dielectric-dependent r2SCAN hybrid on r2SCAN geometries predicts that the P vacancy at the In core of the 60° perfect dislocation in indium monophosphide (F-43m) (Burgers vector 1/2⟨110⟩, line along ⟨110⟩, glide plane (111), core structure: glide set, with a 5/7 ring and a single period, one defect per 16.7 Å of line) (remark: the same calculation in r2SCAN missed its lab check in Si; includes the potential of a charged line, which depends on the cell) has a defect–dislocation binding energy for q = +1, positive for attraction of 1.02 eV. HSE06 on r2SCAN geometries predicts that interstitial C at the Lomer edge dislocation in Ge (Fd-3m) (Burgers vector 1/2⟨110⟩, line along ⟨110⟩, glide plane (001), core structure: 5/7 ring, one defect per 16.1 Å of line) (remark: the same calculation in r2SCAN missed its lab check in Si; may be much too strong, as the cell's other dislocations add to the shear; an electronic state is unsure; the crystal between the cell's cores is strongly sheared) has a binding energy to the dislocation, positive if they attract, Fermi level 12% of the way up the gap, charge 0 at the core and +1 in the bulk of 1.63 eV and a defect–dislocation binding energy for q = 0, positive for attraction of 1.86 eV. HSE06 on r2SCAN geometries gives interstitial Li at the Si core of the basal 90° Shockley partial in SiC (P63mc) (4H polytype, Burgers vector 1/3⟨1-100⟩, line along ⟨11-20⟩, glide plane (0001), core structure: glide set, with the single-period reconstruction, one defect per 12.3 Å of line) (remark: the same calculation in r2SCAN missed its lab check in Si; the clean core has a lower form, which was corrected for) a defect–dislocation binding energy for q = +1, positive for attraction of 0.33 eV. HSE06 on r2SCAN geometries gives substitutional Ni on the Ga site at the As core of the vacancy Frank partial in gallium monoarsenide (F-43m) (b = 1/3⟨111⟩, line direction ⟨110⟩, stacking fault on (111), lowest-energy core structure found, one defect per 16.0 Å of dislocation line) (remark: the same calculation in r2SCAN missed its lab check in Si; includes the potential of a charged line, which depends on the cell) a defect–dislocation binding energy for q = -1, positive for attraction of 0.44 eV. dielectric-dependent r2SCAN hybrid on r2SCAN geometries gives Ir substituting for Si at the Lomer dislocation in elemental silicon (Fd-3m) (Burgers vector 1/2⟨110⟩, line along ⟨110⟩, glide plane (001), core structure: 5/7 ring, one defect per 15.4 Å of line) (remark: the same calculation in r2SCAN missed its lab check; may be much too strong, as the cell's other dislocations add to the shear; the crystal between the cell's cores is strongly sheared) an E_b to the dislocation (E_b > 0 attractive), E_F at midgap, q_core = -1, q_bulk = +1 of 0.80 eV. RPBE on PBEsol geometries predicts that substitutional Al (Ag site) at the 1/2⟨110⟩ dislocation of edge character in metallic silver (Fm-3m) (Burgers vector b = 1/2⟨110⟩, ξ = ⟨112⟩, glide on (111), linear defect density of 1 per 9.9 Å) (remark: the same calculation in r2SCAN missed its lab check) has a binding energy to the dislocation (positive = attractive) of 0.14 eV. r2SCAN predicts that Mg_Al at the Al core of the 90° Shockley partial dislocation in aluminium arsenide (F-43m) (Burgers vector 1/6⟨112⟩, line along ⟨110⟩, glide plane (111), core structure: glide set, with the double-period reconstruction, one defect per 16.1 Å of line) (remark: this method missed its lab check in Si; includes the potential of a charged line, which depends on the cell) has a defect–dislocation binding energy at E_F = E_V + 0.78 eV, positive for attraction of 0.89 eV and a defect–dislocation binding energy at E_F = E_V + 1.29 eV, positive for attraction of 0.13 eV.